DFT results

Within optB88-vdW//r²SCAN+rVV10, the reaction Hf(NMe2)4 → HfC8H24N4(H)* (in which the surface's O-H bond parts, with what it took from the surface in brackets; Hf(NMe2)4 = tetrakis(dimethylamido)hafnium) at a full inhibitor layer of pinacolborane (bound by HBpin + H* → BC6H12O2* + H2; 3.3 per nm²) on amorphous HfO<sub>2</sub> surface bearing 6.7 OH groups per nm² (in-plane cell area 1.19 nm²) (remark: not checked against measurements; one patch of a glass that a learned potential made) is found to have an energy of the adsorbed products relative to the separated reactants of 1.04 eV.

The reaction Hf(NMe2)4 → Hf(NMe2)3* + NMe2* (Hf(NMe2)4 = tetrakis(dimethylamido)hafnium) at a full inhibitor layer of (3-aminopropyl)triethoxysilane (bound by APTES → SiC7H18NO2* + C2H5O*; 1.3 per nm²) on clean W(110) (in-plane cell area 1.48 nm²) was studied in optB88-vdW//r²SCAN+rVV10 (remark: not checked against measurements; a product has no bond to the surface, and might desorb; the reference layer relaxed to a lower form), where its energy of the adsorbed products relative to the separated reactants equals 0.69 eV.

The reaction [C2H6N]* + Ru(EtCp)2 → EtCp* + [C2H6N]Ru(EtCp) (Ru(EtCp)2 = bis(ethylcyclopentadienyl)ruthenium) at a full inhibitor layer of (dimethylamino)trimethylsilane (bound by SiMe3(NMe2) → SiC3H9* + C2H6N*; 0.7 per nm²) on dried amorphous SiO2, with strained, exposed Si and 1.4 free OH per nm² (1.45 nm² cell) was studied in HSE06-D3(BJ)//r²SCAN+rVV10 (remark: not checked against measurements; one patch of a glass that a learned potential made; the slab has a lower form), where its energy of the adsorbed products relative to the separated reactants equals 2.16 eV and its overall reaction energy, separated reactants to separated products equals 3.13 eV.

Within optB88-vdW//r²SCAN+rVV10, the reaction Si-H* + RuCp2 → Si-Ru(C5H5)* + CpH (with further changes of bonds; RuCp2 = bis(cyclopentadienyl)ruthenium) on H-covered Si<sub>0.5</sub>Ge<sub>0.5</sub>(100)-(2×1) in which both atoms of every dimer carry one H each (in-plane cell area 1.22 nm²) (remark: not checked against measurements; one random arrangement of the alloy; other bonds change too) is found to have an overall reaction energy, separated reactants to separated products of 0.19 eV.

The reaction MoCl5 → MoCl4* + Cl* at a full inhibitor layer of benzoic acid (bound by PhCOOH → C7H5O2* + ½ H2; 5.6 per nm²), less one molecule per cell, on bare TiN(100) surface (in-plane cell area 1.78 nm²) was studied in r²SCAN+rVV10 (remark: not checked against measurements), where its energy of the adsorbed products relative to the separated reactants equals -1.99 eV.

The reaction Si-H* + RuCp2 → Si-Ru(C5H5)* + CpH (RuCp2 = bis(cyclopentadienyl)ruthenium) on NH<sub>2</sub>/H-terminated Si(100)-(2×1) (one of each per dimer, all NH<sub>2</sub> on the same side of the dimer row) (in-plane cell area 1.18 nm²) was studied in HSE06-D3(BJ)//r²SCAN+rVV10 (remark: not checked against measurements), where its energy of the adsorbed products relative to the separated reactants equals 1.40 eV, its overall reaction energy, separated reactants to separated products equals 1.67 eV, its reaction energy from the separated reactants to the separated products, with the surface annealed equals 1.55 eV and its product desorption energy equals 0.27 eV.

The reaction HfCl4 → HfCl3* + Cl* at a full inhibitor layer of butanethiol (bound by BuSH + OH* → C4H9S* + H2O; 5.5 per nm²) on OH-terminated wurtzite ZnO(0001) with a bridging hydroxyl density of 5.6 nm⁻² (in-plane cell area 1.44 nm²) was studied in HSE06-D3(BJ)//r²SCAN+rVV10 (remark: not checked against measurements; in the adsorbed product the ligand only bridges to the surface; other bonds change too; the polar slab has an unscreened field), where its energy of the adsorbed products relative to the separated reactants equals 1.40 eV.

The reaction N-H* + RuCp2 → N-Ru(C5H5)* + CpH (RuCp2 = bis(cyclopentadienyl)ruthenium) on a-Si<sub>2</sub>N<sub>2</sub>O with NH<sub>2</sub>, OH and NH surface densities of 1.7, 3.4 and 3.4 nm⁻² (in-plane cell area 1.18 nm²) was studied in HSE06-D3(BJ)//r²SCAN+rVV10 (remark: not checked against measurements; its edge-sharing tetrahedra may be unusually reactive; one patch of a glass that a learned potential made; the slab has a lower form), where its energy of the adsorbed products relative to the separated reactants equals 1.06 eV, its overall reaction energy, separated reactants to separated products equals 2.64 eV and its product desorption energy equals 1.59 eV.

Within optB88-vdW//r²SCAN+rVV10, the reaction Ru(tmm)(CO)3 → Ru(tmm)(CO)2* + CO* (Ru(tmm)(CO)3 = tricarbonyl(trimethylenemethane)ruthenium) at a full inhibitor layer of butylphosphonic acid (bound by BuPO3H2 → PC4H10O3* + ½ H2; 4.8 per nm²), less one molecule per cell, on clean Pt(111) (in-plane cell area 1.67 nm²) (remark: not checked against measurements; the reference layer relaxed to a lower form) is found to have an energy of the adsorbed products relative to the separated reactants of -0.68 eV.

Within RPBE//r²SCAN+rVV10, the reaction Ir(MeCp)(chd) → C12H14Ir* + H* (by C-H scission; Ir(MeCp)(chd) = (1,3-cyclohexadiene)(methylcyclopentadienyl)iridium) on clean Cu(111) (in-plane cell area 0.88 nm²) (remark: not checked against measurements) is found to have a ΔE<sub>r</sub> for forming the adsorbed products from the non-interacting reactants, with the surface annealed of 1.65 eV.

The reaction Ru(tmm)(CO)3 → Ru(tmm)(CO)2* + CO (Ru(tmm)(CO)3 = tricarbonyl(trimethylenemethane)ruthenium) at a full inhibitor layer of pyridine (bound by pyridine → C5H4N* + H*; 2.0 per nm²), less one molecule per cell, on amorphous MoO3 with 4.1 OH per nm² (a model of molybdenum's native oxide) (1.46 nm² cell) was studied in rev-vdW-DF2//r²SCAN+rVV10 (remark: not checked against measurements; one patch of a glass that a learned potential made), where its energy of the adsorbed products relative to the separated reactants equals 0.59 eV and its overall reaction energy, separated reactants to separated products equals 0.83 eV.

The reaction Hf(NMe2)4 → C8H23HfN4* + H* (by C-H scission; Hf(NMe2)4 = tetrakis(dimethylamido)hafnium) on clean Ru(10-10) (in-plane cell area 0.92 nm²) was studied in r²SCAN+rVV10 (remark: not checked against measurements; its electronic state is in doubt; r2SCAN+rVV10's magnetism here may be an artefact), where its energy of the adsorbed products relative to the separated reactants equals -5.08 eV.

The reaction O-H* + SiMe2(NMe2)2 → O-SiMe2(NMe2)* + HNMe2 (SiMe2(NMe2)2 = bis(dimethylamino)dimethylsilane) on model of the native oxide film on cobalt, wurtzite CoO(0001) with bridging OH at a surface density of 5.7 nm⁻² (in-plane cell area 1.40 nm²) was studied in HSE06-D3(BJ)//r²SCAN+rVV10 (remark: not checked against measurements), where its energy of the adsorbed products relative to the separated reactants equals -1.65 eV, its overall reaction energy, separated reactants to separated products equals -1.22 eV and its product desorption energy equals 0.44 eV.

The reaction [C8H17O3P]H* + MoO2Cl2 → [C8H17O3P]MoOCl2(OH)* at a full inhibitor layer of octylphosphonic acid (bound by OctPO3H2 → PC8H18O3* + ½ H2; 5.9 per nm²), less one molecule per cell, on clean Mo(110) (in-plane cell area 1.54 nm²) was studied in rev-vdW-DF2//r²SCAN+rVV10 (remark: not checked against measurements; other bonds change too; the reference layer relaxed to a lower form), where its energy of the adsorbed products relative to the separated reactants equals -0.23 eV.

The reaction Si-H* + HfCp(NMe2)3 → Si-Hf(C5H5)(NMe2)2* + HNMe2 (HfCp(NMe2)3 = (cyclopentadienyl)tris(dimethylamido)hafnium) on β-Si<sub>3</sub>N<sub>4</sub>(0001) slab with coverages of 6.0 nm⁻² for Si-H and 6.0 nm⁻² for NH (in-plane cell area 1.50 nm²) was studied in ωB97M-V//r²SCAN+rVV10 (remark: not checked against measurements; the gaseous product is hardly bound there), where its energy of the adsorbed products relative to the separated reactants equals 0.65 eV.

Within rev-vdW-DF2//r²SCAN+rVV10, the reaction MoCl5 → MoCl4* + Cl* (with one of the surface's O pulled off it and onto the Mo in the product's settled form) on amorphous Ta<sub>2</sub>O<sub>5</sub> surface bearing 4.7 OH groups per nm² (in-plane cell area 1.27 nm²) (remark: not checked against measurements; one patch of a glass that a learned potential made; other bonds change too; the slab has a lower form) is found to have a ΔE<sub>r</sub> for forming the adsorbed products from the non-interacting reactants, with the surface annealed of -2.55 eV.